compound; case; functional; remark; ⁶⁹Ga isotropic HFC constant [MHz]; smallest-magnitude principal value of the ⁶⁹Ga hyperfine tensor [MHz]; ⁶⁹Ga hyperfine principal value (intermediate in magnitude) [MHz]; ⁶⁹Ga hyperfine principal value (largest in magnitude) [MHz]
am-Ga₂O₃; "Ga atom (neighbours O at 1.87, 1.90, 1.97, 2.02 and 2.07 Å; nearest metal Ga at 2.96 Å; 4.14 Å from the defect) at an O vacancy (charge +1; the missing O was bonded to 3 Ga; nearest metals Ga at 1.7 Å, Ga at 2.0 Å, Ga at 2.3 Å, Ga at 3.1 Å and Ga at 3.2 Å)"; HSE06 on r2SCAN geometries; "not checked against measurements; a learned potential made the glass; this method's Ga and In couplings were 30 to 70% too small in two measured radicals; the isotropic part lacks core polarization; this form is never the stable one in HSE06"; 61.4; 59.6; 59.7; 65.1